transition-state theory on ωB97M-V//r2SCAN+rVV10 gives HfCl4 adsorbed on a full inhibitor layer of aniline (bound by aniline → C6H6N* + H*; 1.4 per nm²), less one molecule per cell, on dried amorphous SiO2, with strained, exposed Si and 1.4 free OH per nm² (1.45 nm² cell) (remark: not checked against measurements; one patch of a glass that a learned potential made; the slab has a lower form; with estimated vibrations) an Arrhenius activation energy of molecular desorption at 250 °C of 1.39 eV, a log10[k_des,mol (s⁻¹)] at 150 °C of 1.0, a log10[k_des,mol (s⁻¹)] at 250 °C of 4.2 and a log10[k_des,mol (s⁻¹)] at 350 °C of 6.3.